## C12H13F3N2O5 (P1)
r²SCAN+rVV10 results
elastic constant (C44): 9.5 GPa
elastic constant (C55): 8.4 GPa
elastic constant (C66): 17.5 GPa
elastic constant (C14): -2.2 GPa
elastic constant (C15): -2.5 GPa
elastic constant (C16): 11.2 GPa